Calculations on niobium interstitial in amorphous Ru80P20 (initial guess: largest voids, structure relaxed, mean across sites) with RPBE on r²SCAN geometries (remark: the same calculation in r2SCAN missed its lab check; a learned potential made the glass; other atoms move most in some hops; single hops understate the barrier to diffusion) yield a barrier of the easiest single hop of 1.39 eV.

With PBEsol on r²SCAN geometries, we obtain for an extra Be atom in amorphous Ta50N32O18 (relaxed from the largest voids, mean over sites) (remark: the same calculation in r2SCAN missed its lab check; a learned potential made the glass; single hops understate the barrier to diffusion) a barrier of the easiest single hop of 1.06 eV and a solution energy at the easiest hop's saddle (against bulk Be) of 0.18 eV.

With DFT-r2SCAN, we obtain for an extra B atom in amorphous Ni50Zr50 (relaxed from the largest voids, mean over sites) (remark: this method missed its lab check; a learned potential made the glass; single hops understate the barrier to diffusion) a barrier of the easiest single hop of 0.88 eV.

Calculations on an extra Y atom in amorphous Ti35Al15N50 (relaxed from the largest voids, mean over sites) with PBEsol on r²SCAN geometries (remark: the same calculation in r2SCAN missed its lab check; a learned potential made the glass; the glass settled further at some sites; other atoms move most in some hops; single hops understate the barrier to diffusion) yield a barrier of the easiest single hop of 1.92 eV and a solution energy at the easiest hop's saddle (against bulk Y) of 0.24 eV.

With DFT-r2SCAN, we obtain for an extra Ge atom in amorphous Ta40W35Si25 (relaxed from the largest voids, mean over sites) (remark: this method missed its lab check; a learned potential made the glass; the glass settled further at some sites; single hops understate the barrier to diffusion) a barrier of the easiest single hop of 1.46 eV.

Calculations on tantalum interstitial in amorphous Pd80Si20 (initial guess: largest voids, structure relaxed, mean across sites) with DFT-r2SCAN (remark: this method missed its lab check; a learned potential made the glass; other atoms move most in some hops; single hops understate the barrier to diffusion) yield a barrier of the easiest single hop of 0.98 eV.

With PBEsol on r²SCAN geometries, we obtain for zinc interstitial in amorphous Ta39Al14N47 (initial guess: largest voids, structure relaxed, mean across sites) (remark: the same calculation in r2SCAN missed its lab check; a learned potential made the glass; other atoms move most in some hops; the glass settled further at some sites; single hops understate the barrier to diffusion) a barrier of the easiest single hop of 1.14 eV and a solution energy at the easiest hop's saddle (against bulk Zn) of 2.77 eV.

Calculations on an extra Re atom in amorphous Cu50Ta50 (relaxed from the largest voids, mean over sites) with DFT-r2SCAN (remark: this method missed its lab check; a learned potential made the glass; other atoms move most in some hops; single hops understate the barrier to diffusion) yield a barrier of the easiest single hop of 1.32 eV.